r²SCAN+rVV10 run on MgCoGa2 in I4/mmm finished: ratio of the second-greatest to the greatest of the three principal plasma energies = 1, share of sunlight that a flat surface absorbs = 46 %, transmittance of daylight through a film 10 nm thick = 20 %, plasmonic quality −ε1/ε2 at 633 nm = 0.00, reflectance at 633 nm = 50 %, contrast of the reflectance between polarisations at 633 nm = 8 points
r2SCAN run on monoclinic Bi6Ba5O18 in C2/m finished: energy of formation = -1.83 eV per atom
r2SCAN run on tetragonal Al4W2La in I4/mmm finished: volume = 17.9 Å³ per atom
r2SCAN run on cubic Co2Cr3CP in Fd-3m finished: bulk modulus = 205 GPa
Boltzmann transport with scattering in proportion to the density of states (r²SCAN's bands fitted to HSE06's, with spin-orbit coupling) run on alpha-MoSi2 in I4/mmm finished: Seebeck coefficient without doping at 600 K, with scattering in proportion to the density of states = 9 μV/K, Seebeck coefficient with 10²⁰ electrons per cm³ at 600 K, with scattering in proportion to the density of states = 8 μV/K, Seebeck coefficient with 10²⁰ holes per cm³ at 600 K, with scattering in proportion to the density of states = 9 μV/K
HSE06+D3 run on rhombohedral AuSiAs in R-3 finished: computed band gap = 0.97 eV
r²SCAN+U run on Nb2MoO3 in P4/mmm finished: largest atomic moment = 1.06 μB, magnetisation = 0.00 T, size of the spin polarisation at Fermi level = 0.00 %, lead of parallel spins over the best other order = -62 meV per magnetic atom
a learned potential, Reuss's bound at 300 K, on a structure that the potential relaxed and DFT didn't run on alpha-boron oxide finished: Reuss bulk modulus at 300 K by a learned potential = 43.6 GPa [experiment: B2O3 (amorphous): bulk modulus 12.1 GPa (293 K)]
r2SCAN run on cubic RhTiLiSi in F-43m finished: density = 5.90 g/cm³, energy above competing phases = -68 meV/atom, cohesive energy = 4.93 eV/atom
HSEsol run on monoclinic Al2Ga3As5 in C2 finished: energy of formation = -0.51 eV per atom
the Boltzmann equation for a metal (on r²SCAN's electron-phonon coupling, with PBEsol's spin-orbit correction) run on cubic SnLa3O in Pm-3m finished: mean free path of electrons at 300 K = 2.7 nm, phonon-limited resistivity at 300 K = 43.87 μΩ cm, resistivity at 300 K of a square wire 8 nm wide in r2SCAN, with any correction for spin-orbit coupling = 52.8 μΩ cm, Drude lifetime of the electrons at 300 K in r2SCAN, with any correction for spin-orbit coupling = 5.1 fs, ratio of the highest to the lowest resistivity by direction in r2SCAN, with any correction for spin-orbit coupling = 1.00, phonon-limited resistivity at 300 K along the best direction in r2SCAN, with any correction for spin-orbit coupling = 43.87 μΩ cm
TASK run on wurtzite zinc oxide finished: computed excess of the least direct gap over the band gap in TASK = 0.00 eV
r²SCAN+rVV10 run on monoclinic AlBe2MgAgTe5 in C2 finished: bulk modulus = 51 GPa
r²SCAN+D4 run on LuBiAlTe3 in P-3m1 finished: volume = 34.3 Å³ per atom
Boltzmann equation in PET-MAD, on a structure that the potential relaxed and DFT didn't run on cubic Cd3MgS4 in P-43m, temperature: 300 finished: mean lattice thermal conductivity at 300 K by the Boltzmann equation in a learned potential = 8.69 W/(m K), lattice thermal conductivity in its best direction at 300 K by the Boltzmann equation in a learned potential = 8.69 W/(m K), lattice thermal conductivity in its worst direction at 300 K by the Boltzmann equation in a learned potential = 8.69 W/(m K), ratio of the best direction's lattice thermal conductivity to the worst's at 300 K by the Boltzmann equation in a learned potential = 1.00, mean lattice thermal conductivity with one isotope of each element at 300 K by the Boltzmann equation in a learned potential = 8.93 W/(m K), mean width of the phonons, as a share of their frequency, at 300 K by the Boltzmann equation in a learned potential = 1.73 %
r2SCAN run on rhombohedral Ru7LiN2 in R3m finished: volume = 11.7 Å³ per atom
r2SCAN run on rhombohedral AcGe3 in R-3m finished: shear modulus = 30 GPa, Young's modulus = 78 GPa
r²SCANh run on titanium dioxide-OI in Pbca finished: net moment = 0.00 μB per atom
r2SCAN run on cubic uranium trisilicide in Pm-3m, (110)-oriented surface finished: work function = 4.11 eV
optB86b-vdW run on triclinic GaZnBa4N4 in P-1 finished: computed least direct gap = 0.50 eV
r2SCAN run on trigonal MnLiSe2 in P-3m1 finished: bulk modulus = 49 GPa
r2SCAN run on ScAgSn in F-43m, (110) surface finished: surface energy = 1.35 J/m²
AMSET in r²SCAN with spin-orbit coupling run on ZnGeN2 in I-42d, temperature: 300, carriers: electrons, doping: 19 finished: mobility of electrons at 300 K by AMSET = 1244 cm²/(V s), Seebeck coefficient with 10¹⁹ electrons per cm³ at 300 K by AMSET = -103 μV/K, peak power factor with electrons at 300 K by AMSET = 5.8 μW/(cm K²) [experiment: ZnGeN2 (phase not stated): electron mobility 17 cm²/(V s) (298 K, Hall mobility, highest among MOCVD films on sapphire, unintentional n-type 2e18-2e19 cm-3)]
r²SCAN+rVV10 run on InAsSe3 in P3m1 finished: net moment = 0.00 μB per atom